Simulation summary

When the gas-phase dissociation Ir(CO)2(NO) → Ir(CO)(NO) + CO is calculated with r2SCAN-D4//ωB97X-D3(BJ) (remark: not checked against measurements), the D_0 is 1.82 eV.
We ran PBE0-D3(BJ)//ωB97X-D3(BJ) on the gas-phase dissociation SiMe → Si + CH3 (remark: not checked against measurements) and found that its D_0 is 2.97 eV.
We ran PBE0-D3(BJ)//ωB97X-D3(BJ) on the removal of one chlorine atom from an isolated TiCl3(NCO) molecule to leave TiCl2(NCO) (remark: not checked against measurements) and found that its D_0 is 3.86 eV.
We ran ωB97M-V//ωB97X-D3(BJ) on Si(CF3)F2 → SiF2 + CF3 (gas phase) (remark: not checked against measurements) and found that its D_0 is 1.30 eV.
We ran r2SCAN-D4//ωB97X-D3(BJ) on the gas-phase dissociation IrCp(CO)(CNMe) → IrCp(CNMe) + CO (CNMe: methyl isocyanide) (remark: not checked against measurements; a ground state's spin is unsure) and found that its D_0 is 3.17 eV.
We ran r2SCAN-D4//ωB97X-D3(BJ) on the gas-phase dissociation InMePh → InPh + CH3 (remark: not checked against measurements) and found that its D_0 is 1.05 eV.
When the gas-phase dissociation InEt2 → InEt + C2H5 is calculated with ωB97M-V//ωB97X-D3(BJ) (remark: not checked against measurements), the D_0 is 0.93 eV.
We ran B2GP-PLYP-D3(BJ)//ωB97X-D3(BJ) on the gas-phase dissociation SiCl(NMe2)3 → SiCl(NMe2)2 + NMe2 (remark: not checked against measurements) and found that its D_0 is 4.19 eV.
We ran B2GP-PLYP-D3(BJ)//ωB97X-D3(BJ) on C2F2 → CF + CF (gas phase) (parent molecule: difluoroacetylene) (remark: not checked against measurements) and found that its D_0 is 4.92 eV.
When the gas-phase dissociation Al(EtCp)Me2 → Al(EtCp)Me + CH3 is calculated with ωB97M-V//ωB97X-D3(BJ) (remark: not checked against measurements), the D_0 is 3.40 eV.
When the removal of one hydrogen atom from an isolated SeH(NH2) molecule to leave Se(NH2) is calculated with CCSD(T)//ωB97X-D3(BJ) (remark: not checked against measurements), the D_0 is 2.84 eV.
We ran r2SCAN-D4//ωB97X-D3(BJ) on the removal of one chlorine atom from an isolated GeClBr3 molecule to leave GeBr3 (remark: not checked against measurements) and found that its D_0 is 3.54 eV.
We ran ωB97M-V//ωB97X-D3(BJ) on the gas-phase dissociation HfCp(OMe)3 → Hf(OMe)3 + Cp (remark: not checked against measurements) and found that its D_0 is 4.22 eV.
We ran PBE0-D3(BJ)//ωB97X-D3(BJ) on the gas-phase dissociation GaMeCl2 → GaCl2 + CH3 (remark: not checked against measurements) and found that its D_0 is 3.11 eV.
When the gas-phase dissociation InMe3(thf) → InMe2(thf) + CH3 (thf: tetrahydrofuran) is calculated with B2GP-PLYP-D3(BJ)//ωB97X-D3(BJ) (remark: not checked against measurements), the D_0 is 2.78 eV.
When the removal of one fluorine atom from an isolated WF3(OH) molecule to leave WF2(OH) is calculated with ωB97M-V//ωB97X-D3(BJ) (remark: not checked against measurements; a ground state's spin is unsure), the D_0 is 5.57 eV.
When the gas-phase dissociation Mg(NEt2)(OH) → Mg(NEt2) + OH is calculated with r2SCAN-D4//ωB97X-D3(BJ) (remark: not checked against measurements), the D_0 is 4.53 eV.
We ran ωB97M-V//ωB97X-D3(BJ) on the removal of one oxygen atom from an isolated TaOBr molecule to leave TaBr (remark: not checked against measurements; a ground state's spin is unsure) and found that its D_0 is 7.73 eV.
When the removal of one oxygen atom from an isolated OsOF molecule to leave OsF is calculated with B2GP-PLYP-D3(BJ)//ωB97X-D3(BJ) (remark: not checked against measurements; includes a large, rough spin-orbit shift), the D_0 is 6.21 eV.
When the removal of one fluorine atom from an isolated SiF4 molecule to leave SiF3 is calculated with CCSD(T)//ωB97X-D3(BJ) (remark: not checked against measurements), the D_0 is 7.09 eV.
We ran PBE0-D3(BJ)//ωB97X-D3(BJ) on the gas-phase dissociation IrCp(CO)(NCMe) → IrCp(CO) + MeCN (NCMe: acetonitrile) (remark: not checked against measurements; a ground state's spin is unsure) and found that its D_0 is 1.73 eV.
We ran PBE0-D3(BJ)//ωB97X-D3(BJ) on the removal of one bromine atom from an isolated SF3Br molecule to leave SF3 (remark: not checked against measurements) and found that its D_0 is 1.79 eV.
We ran ωB97M-V//ωB97X-D3(BJ) on the gas-phase dissociation SiCl3(OMe) → SiCl3 + OCH3 (remark: not checked against measurements) and found that its D_0 is 5.03 eV.
We ran r2SCAN-D4//ωB97X-D3(BJ) on the gas-phase dissociation Y(MeCp)3 → Y(MeCp)2 + MeCp (remark: not checked against measurements) and found that its D_0 is 3.78 eV.